Calculated properties

We ran r²SCAN on the (100) surface of RbGd2CuS4 (Cmcm) (ending in RbGd2CuS4 over RbGd2CuS4) and found that its magnetization integrated within the sphere around each topmost Gd atom is 6.94 μB. We ran HSE06 on an orthorhombic Cu2 O3 Sr1(111) slab (No. 65) (O termination above Cu, from the bulk band edges) and found that its VBM depth below vacuum is 5.24 eV.